Simulation summary

Compound  Symmetry  Case  Functional  Remark  Surface energy σ [J/m2]
Pb5 S1 Se2 Te2(010) slab  #44  9.3 Å slab  HSE06  doubtful: it includes the strain energy of another functional's geometry  0.2
Fe1 N1 Ti3(110) slab  #63  11.4 Å slab  r2SCAN  -  2.5
Cd1 F4 Rb2(001) slab  #139  20.7 Å slab  HSE06  -  0.2
Hg2SSe  I-42d  (110) surface, 10.6 Å film  r2SCAN  -  0.2
C4 Mo1 Ti4(100) slab  #87  6.8 Å slab  r2SCAN+SOC  doubtful: it includes the strain energy of another functional's geometry  2.6
Rh1 Ti2(110) slab  #139  4.3 Å slab  PET-OMat-S (machine-learned potential)  -  1.8
ZrPdIn2  Cmcm  (001) surface, 13.9 Å film  r2SCAN-L  doubtful: it includes the strain energy of another functional's geometry  1.3
Hf2Ni4ZnIn  P-3m1  (10-10) surface, 7.2 Å film  optPBE-vdW  doubtful: it includes the strain energy of another functional's geometry  2.1
Co1 Ga1 Li1 Ta1(110) slab  #216  8.3 Å slab  MACE-MPA-0 (machine-learned potential)  -  1.8
Al1 Ir1 Mg1 Zr1(110) slab  #216  11.3 Å slab  LDA (VWN)  doubtful: it includes the strain energy of another functional's geometry  1.9
Cu5 Mo1(110) slab  #123  9.0 Å slab  MACE-MPA-0 (machine-learned potential)  -  1.6
Hf5 In1 Ru4(110) slab  #123  9.0 Å slab  r2SCAN+SOC  doubtful: it includes the strain energy of another functional's geometry  2.1
MoSi2-type Au2Al(101) slab  -  9.3 Å slab  HSE06  doubtful: it includes the strain energy of another functional's geometry  1.2
K1 Sc1 Se2(10-10) slab  #164  13.6 Å slab  HSE06  -  0.4
Mo1 N1 Ta1(11-20) slab  #160  5.9 Å slab  HSE06  doubtful: it includes the strain energy of another functional's geometry  2.6
Hg1 S2 Zn1(010) slab  #26  13.8 Å slab  PBEsol  -  0.3
Co2 Pt1 Si2(100) slab  #127  9.9 Å slab  LDA  doubtful: it includes the strain energy of another functional's geometry  2.7
Mg1 S1(101) slab  #136  10.5 Å slab  LDA  -  0.8
Mn3 N2(0001) slab  #167  9.1 Å slab  PBEsol+SOC  doubtful: it includes the strain energy of another functional's geometry  1.1
Hg1 P2(11-20) slab  #8  8.3 Å slab  PBEsol  -  0.6
Cu1 Hf1 Mo1 Ti1(110) slab  #99  6.9 Å slab  r2SCAN  -  2.1
Ta10 W1(001) slab  #12  12.3 Å slab  PBEsol  -  3.0
Ag2 In1(010) slab  #62  8.4 Å slab  r2SCAN  -  0.8
Ge1 Si1 Ti1(001) slab  #13  6.3 Å slab  PBEsol  -  1.8